vapor-phase ligand metathesis of SiHCl3 with BBr3 giving SiHBrCl2 and BBr2Cl; transition-state theory with Eckart tunneling on PBE0-D3(BJ)//ωB97X-D3(BJ) (remark: not checked against measurements); decadic logarithm of the reaction rate constant in cm³ per molecule per second at 100 °C in the high-pressure limit -30.5; decadic logarithm of the reaction rate constant in cm³ per molecule per second at 200 °C in the high-pressure limit -27.2; decadic logarithm of the reaction rate constant in cm³ per molecule per second at 300 °C in the high-pressure limit -25.1; decadic logarithm of the reaction rate constant in cm³ per molecule per second at 400 °C in the high-pressure limit -23.5
oxygen vacancy in amorphous In–Si–O (In:Si = 14:1), mean over sites, Fermi level at the conduction band minimum, against ½O2; DD-PBE0 (remark: a learned potential made the glass; not checked against measurements); defect formation energy, q = +2 2.57 eV
BSG (Si30B8O72, B:Si = 4:15), one He atom, at one cell's lowest site, centred 2.92 Å from the nearest atom of the undisturbed glass, closest contact He to O 2.93 Å; rev-vdW-DF2 on r2SCAN+rVV10 geometries (remark: not checked against measurements; the glass is a bond-switching model); incorporation energy E_inc (free-gas reference, negative means bound) -0.04 eV
hydroxylated wz-ZnO(0001) (5.6 μ-OH nm⁻²), surface Zn atom (bonded to 5 O; 1.2 Å below the adsorbate-free surface's top heavy atom; one of 2 alike) beside the adsorbed product of the step O-H* + O-InMe2* → (O)2InMe* + CH4 (earlier: InMe3 binds at O-H and loses Me as CH4), coverage 0.92 per nm²; PBEsol ΔSCF on r2SCAN+rVV10 geometries (remark: its lab check passed, but had no case like this; the slab has an unscreened polarization field; the slab's own field lowers the top's lines by roughly 0.2 eV against the substrate's; its calibration, in a metal, may not carry over; the product may have lower forms); Zn 2p3/2 core ionization energy (relative to the vacuum level of the surface with no adsorbate, calibrated using one experimental peak) 1023.89 eV
*HI → *H + *I on Ir(111), I precoverage 5.8 atoms/nm², 1.03 nm² cell; harmonic transition-state theory on optB88-vdW//rev-vdW-DF2 (remark: the same calculation in rev-vdW-DF2 missed its lab check on clean surfaces' barriers; any barrier to entering the layer is left out); base-10 logarithm of the reaction probability per incident gas molecule at 300 °C, if not blocked by the layer 0.0
monoclinic ZrO2 in P21/c, Al on Zr's site next to Cl on O's site, charge -1, spin 1/2, on the O site with 3 Zr at a mean 2.09 Å, about C1 symmetry, nucleus: Zr with 7 O at 2.07 to 2.27 Å, 3.19 Å from the atom with the most spin; HSE06 (remark: hardly checked against measurements for such a metal; the orbital term is left out, and may be large; the isotropic part lacks core polarization); b(⁹¹Zr) (axial hf coupling, A∥ = a + 2b) -6.98 MHz
near-interface V_O–F defect in the o-Hf0.5Zr0.5O2(100)/a-SiO2 stack, 0.6 Å into the amorphous SiO2 from interface 1; HSE06 (remark: one site in one model); total spin moment in charge state -1 0.00 μ_B; shortest bond length of the F atom, to Hf, charge state -1 1.940 Å; IAO partial charge on F (charge state -1) -0.51 e
C in Fd-3m, cubic, vacant C site at the Shockley partial with a 90° angle between line and Burgers vector, Burgers vector 1/6⟨112⟩, line along ⟨110⟩, glide plane (111), core structure: glide set, with the double-period reconstruction, one defect per 10.1 Å of line; HSE06 on r2SCAN geometries (remark: the same calculation in r2SCAN missed its lab check in Si); segregation energy from the bulk (charge state -1) to the dislocation core (charge state 0), Fermi level at mid-gap, sign chosen so that positive means attraction 2.86 eV; E_b to the dislocation (q = +1, E_b > 0 attractive) 2.74 eV; E_b to the dislocation (q = 0, E_b > 0 attractive) 3.23 eV; E_b to the dislocation (q = -1, E_b > 0 attractive) 2.68 eV; E_b to the dislocation (q = -2, E_b > 0 attractive) 3.36 eV
amorphous HfSiO4, reaction Hf-O + H2S → Hf-SH + H-O of one molecule with one Hf-O bond, at one 2 Å bond picked for a low transition state, with the attacked Hf bonded to 6 O, and the leaving O to 1 Si and 1 Hf at an angle of 164° to the bond; r2SCAN+rVV10 (remark: barely checked against measurements; a learned potential made the glass; other bonds change too; probably about 0.2 eV too low, to judge by coupled cluster on molecules; the search is unsure in glasses with a metal; the attacked bond doesn't fully break; a higher saddle may lie on the way); energy of the activated complex relative to the free gas and the bare glass -0.35 eV; activation energy relative to the molecule's lowest-energy state next to the bond 0.72 eV
YCoSi2 in Cmcm, orthorhombic; r²SCAN (remark: not checked against measurements); squared Drude plasma frequency (ħω_p)² along a 25.2 eV²; square of the intraband plasma energy along the b axis 7.98 eV²; square of the intraband plasma energy along the c axis 33.3 eV²
V_N near the interfaces of SiO2 on polar-terminated Al0.25Ga0.75N, 3.9 Å into the Al0.25Ga0.75N from interface 1, the metal face, (0001), of Al0.25Ga0.75N against SiO2, at a site bonded to 2 Al + 2 Ga; TASK (remark: one site in one model; includes a wider rearrangement of the stack; the same calculation in HSE06 missed its lab check); (+1/0) charge transition level above the VBM of Al0.25Ga0.75N 2.82 eV; (0/-1) charge transition level above the VBM of Al0.25Ga0.75N 3.09 eV
HCl on the Si-terminated (110) surface of Mo3Si precovered with 11.8 O/nm², 1.35 nm² cell; RPBE//rev-vdW-DF2 (remark: the same calculation in rev-vdW-DF2 missed its lab check on clean surfaces; the surface itself rearranges; an adsorbed state may be short-lived; the layer has a lower arrangement that the search missed); binding energy to the surface (negative if bound) 0.10 eV; adsorption energy difference from the bare surface (positive if weaker) -0.02 eV
amorphous In-Ga mixed oxide with a molar In-to-Ga ratio of 2:1, In atom (bonded to 5 O and 1 H; to 6 O without the defect; 2.31 Å from the defect) at an O vacancy holding one H (charge +1; as H on metal; the missing O was bonded to 4 In; nearest metals In at 2.1 Å, In at 2.1 Å, In at 2.4 Å, In at 2.5 Å and Ga at 3.4 Å); LAK on r2SCAN geometries (remark: such values missed their lab check, which had only other elements; a learned potential made the glass); ¹¹⁵In quadrupolar coupling constant C_Q 211 MHz
1st TS of Al-O scission in Al2O3 wet etching (etchant HCl, water solvent, cluster model AlF2(H2O)-OAl(OH)2(H2O)), 3 further explicit waters, etchant at 1 mol/L, its parts already together, a path on which the metal first binds the new group; at this point: Al-Cl forms; ωB97M-V/SMD//B3LYP-D4; Wiberg bond order (WBO) of the aluminum–oxygen bond to the leaving group 0.45
Al3Ir in P6_3/mmc, hexagonal, unsupported nanowire of diameter 0.46 nm with its axis along [10-10], made, 8 atoms per repeat, as Al6Ir2; PBEsol on rescaled r2SCAN geometries (remark: not checked against measurements; partly reconstructed from the ideal cut); per-atom excess energy E_exc vs. bulk (0 K) 1.539 eV atom⁻¹; effective surface energy γ_eff at 0 K (excess energy per nominal area) 1.85 J m-2
Ni3Si in Pm-3m, Ge on Si's site, rich limits set by the pure elements or spontaneous vacancies, ignoring other compounds; PBEsol on r2SCAN geometries (remark: not checked against measurements); dissolution energy of Ge from bulk Ge (Ni-rich) -1.34 eV; dissolution energy of Ge from bulk Ge (Si-rich) 0.78 eV
MgO in Fm-3m, B on Mg's site next to F on O's site, charge -1, spin 1/2, about Cs symmetry, nucleus: O with 5 Mg at 1.98 to 2.06 Å, 3.24 Å from the atom with the most spin; PBEsol on HSE06 geometries; isotropic hyperfine interaction with the oxygen-17 nucleus -13.4 MHz; ¹⁷O anisotropic HFCC A_aniso (A∥ = A_iso + 2A_aniso) -1.20 MHz; ¹⁷O quadrupolar coupling constant C_Q 1.43 MHz; spin density integrated over the atom's Voronoi cell 0.014 electrons
reaction vtms* → Si(CH3)2(CHCH2)* + CH3* on Al/Cu-terminated θ-CuAl2(101), vtms: vinyltrimethylsilane, SiC5H12; harmonic transition-state theory on RPBE//rev-vdW-DF2; lg(k_rev/s⁻¹) at 300 °C, site-normalised, unit coverages 1.6; log10 of the reactive sticking probability at 300 °C -21.0
otherwise H-covered GaN(0001), reaction N2H4(g) + CH3* → N2H3* + CH4(g) (exchange with a surface group; the molecule's H atom bonds to the surface group's C atom, and the rest of the molecule stays on the surface) at a surface Ga atom, H on three top atoms in four, a neighbouring Ga bears H, 1.05 nm² cell; r2SCAN+rVV10; difference in zero-point energy between the transition state and the adsorbed state -0.18 eV; ZPE correction to the apparent activation barrier, measured from the separated reactants -0.07 eV; change in zero-point energy on adsorption, before reaction 0.12 eV; ΔZPE of reaction (separated reactants → separated products) -0.01 eV
(0001)-oriented wurtzite Al0.67Sc0.33N between shorted (110)-oriented molybdenum electrodes, 8 cation planes thick, ordered alloy with zigzag chains of the rarer cation, bcc Mo strained to fit the film, abrupt single-domain model, with 1/3 N added for each outermost cation at its top interface, at the bottom electrode; TASK on r2SCAN+rVV10 geometries (remark: the same calculation in r2SCAN+rVV10 missed its lab check; an electrode reconstructed; includes any change in the interface's bonding); n-type SBH difference between polarization states (away from minus toward the electrode) -0.41 eV
hydroxylated α-Al2O3(1-102) (4.1 terminal OH/nm², 4.1 bridging OH/nm²), band of the Si-O stretch of O bonded to Al and Si (mixed with the Al-O stretch of O bonded to Al and Si; one mode per cell) at the reacting site after the step O-H* + SiMe3(NMe2) → O-SiMe3* + HNMe2, 1.2 nm² cell; rev-vdW-DF2 (remark: not checked against measurements; the product may have lower forms); integrated IR absorption intensity per cell, polarised along the surface normal 190 km/mol
Si DB (N_3 back-bonds) with added S near the SiO2/Si3N4 interface, 6.8 Å into the amorphous Si3N4 from interface 1; r²SCAN (remark: one site in one model; a nearby site is lower; a lower state of another sort isn't counted; the site was built around H, so may be tight; a lower structure may be missing; the passivant also bonds to other atoms; its rebonding leaves an atom further out short of a bond; not checked against measurements); binding energy with respect to atomic S (positive = exothermic binding), q = 0 → 0 3.36 eV
the aqueous cleavage of the Si-C bond of Si(OSiH3)(OH)2-CH3 (a cluster model of a low-k organosilicate) by H3PO4, 3 further explicit waters, etchant at 1 mol/L, direct path with no adduct; ωB97M-V/SMD//B3LYP-D4 (remark: this method missed its lab check; a lower path may exist); overall free-energy barrier ΔG‡ (25 °C, largest climb from the reactants or any earlier minimum) 180.4 kJ mol⁻¹; decadic logarithm of the Eyring–Polanyi rate per bond in s⁻¹ at 25 °C with etchant at 1 mol dm⁻³ -18.8; log_10 of the per-bond second-order Eyring rate constant (M⁻¹ s⁻¹) at 25 °C in the dilute limit -18.8
Al2SbAs in P-4m2, tetragonal, Hf(Al) defect, an ordered alloy; HSE06 (remark: a further charge may be stable; this method missed its lab check); most positive stable charge 1 e; lowest stable net charge 0.00 e